When one Sb atom on suspended single-layer h-BN with a 21.8° tilt GB made of 5-7 rings, B-B bonded is calculated with HSE06+rVV10 on r2SCAN+rVV10 geometries (remark: not checked against measurements), the ΔE‡ for downward passage through the sheet, relative to the landing site on the upper face is 6.28 eV and the through-layer migration barrier for an atom landing on the lower face, relative to its landing site is 6.28 eV.
We ran RPBE on r2SCAN+rVV10 geometries on one Co atom on free-standing pristine monolayer WSe<sub>2</sub> in the 1H phase, under 4% biaxial tension (remark: not checked against measurements; a trap on the path costs more to leave) and found that its penetration barrier through the sheet from the landing site is 0.42 eV.
We ran r2SCAN+rVV10 on single Ca atom on a freestanding h-BN sheet, one layer thick, with one B atom removed (remark: not checked against measurements; leaving the opening costs more) and found that its penetration barrier through the sheet from the landing site is 3.35 eV.
When single Ni adatom on a free-standing pristine 1H-MoSe<sub>2</sub> monolayer is calculated with RPBE on r2SCAN+rVV10 geometries (remark: not checked against measurements), the penetration barrier through the sheet from the landing site is 1.70 eV.
We ran rev-vdW-DF2 on one Al atom on free-standing pristine monolayer 1H-NbS2 (remark: not checked against measurements) and found that its penetration barrier through the sheet from the landing site is 2.92 eV.
We ran RPBE on r2SCAN+rVV10 geometries on one Cr atom on suspended single-layer 1H-MoTe<sub>2</sub> with two vertically aligned Te vacancies, one per face (remark: not checked against measurements; assumes that the spin changes freely; leaving the opening costs more) and found that its penetration barrier through the sheet from the landing site is 0.74 eV.
When isolated W atom on substrate-free 1T-SnS<sub>2</sub> single layer with a cross-layer S vacancy pair on nearest-neighbour top and bottom sites is calculated with HSE06+rVV10 on r2SCAN+rVV10 geometries (remark: not checked against measurements; a trap on the path costs more to leave), the penetration barrier through the sheet from the landing site is 1.70 eV.
We ran HSE06+rVV10 on r2SCAN+rVV10 geometries on one Ca atom on a perfect, vacancy-free 1T-PtS<sub>2</sub> ML sheet (freestanding) (remark: not checked against measurements) and found that its penetration barrier through the sheet from the landing site is 3.27 eV and its cross-layer diffusion barrier from the global-minimum site is 3.46 eV.